LDA predicts that Na2TlAsSe4 (I-42m) has a formation energy of -0.47 eV/atom.

WC predicts that TlNaAg2Se2 (#164) has a formation energy of -0.40 eV/atom.

GGA-PBEsol gives B4Al3Sb4As3 (#160) a formation energy of 0.18 eV/atom.

PET-OMat-S (machine-learned potential) predicts that MgHg3Te4 (#156) has a formation energy of -0.33 eV/atom.

r²SCAN predicts that CdNbCu4 (#216) has a formation energy of 0.11 eV/atom.

GGA-PBEsol gives Cd4Hg2Se2TeS3 (#5) a formation energy of -0.42 eV/atom.

GGA-PBEsol predicts that TaVWRu (#99) has a formation energy of -0.22 eV/atom.

GGA-PBEsol predicts that Ti3IrRhIn3 (P-6) has a formation energy of -0.53 eV/atom.

optB88-vdW gives PbZn4S4Te (R3m) (remark: doubtful: it includes the strain energy of another functional's geometry) a formation energy of -0.68 eV/atom.

AM05 predicts that Sc2Zn3Ge (#166) has a formation energy of -0.44 eV/atom.

HSE gives ZrTiPbN2 (#63) a formation energy of -1.04 eV/atom.

TPSS predicts that Ti4AgAl3 (Pmmm) has a formation energy of -0.29 eV/atom.

LDA predicts that Mg3Ir2RhSi3 (#189) has a formation energy of -0.56 eV/atom.

GGA-PBEsol gives FrPdO2 (#63) a formation energy of -0.85 eV/atom.

r²SCAN predicts that In4Sb3P (#8) has a formation energy of -0.23 eV/atom.

BEEF-vdW predicts that In3Sn (#139) has a formation energy of 0.01 eV/atom.

HSE predicts that HfPd3Au2 (#65) has a formation energy of -0.69 eV/atom.

r²SCAN+SOC predicts that InAlPSb (#160) (remark: doubtful: it includes the strain energy of another functional's geometry) has a formation energy of -0.29 eV/atom.

HSE gives Ba2Zn2BiSbF2 (P4mm) a formation energy of -1.90 eV/atom.

HSE gives HfZr4Au (#123) a formation energy of -0.16 eV/atom.

RPA@r²SCAN gives hafnium(IV) sulfide (#166) a formation energy of -1.83 eV/atom.

PET-OMAD-S (machine-learned potential) predicts that BaCaPtGa (#160) has a formation energy of -0.65 eV/atom.

HSE06+D3(BJ) predicts that Sc2Sb2S3Te3 (#166) has a formation energy of -1.11 eV/atom.

GGA-PBEsol gives CdIn2SiN4 (#121) a formation energy of -0.31 eV/atom.

MS-B86bl gives RhPt2Mg3 (#123) a formation energy of -0.71 eV/atom.

SevenNet-l3i5 (machine-learned potential) gives Ta2HfW5 (#115) a formation energy of -0.08 eV/atom.

rVV10 predicts that BaSrGe4As4 (#10) has a formation energy of -0.44 eV/atom.

r²SCAN+SOC gives Si3Ge3N8 (#9) a formation energy of -0.72 eV/atom.

r²SCAN predicts that CsLuTe2 (#166) has a formation energy of -1.58 eV/atom.

SevenNet-0 (machine-learned potential) predicts that YRu2In2C (P4/mmm) has a formation energy of -0.16 eV/atom.

PET-OMAD-S (machine-learned potential) gives K2LuTlI6 (R3) a formation energy of -1.30 eV/atom.

LDA gives kesterite Ag2ZnSiS4 (remark: doubtful: it includes the strain energy of another functional's geometry) a formation energy of -0.55 eV/atom.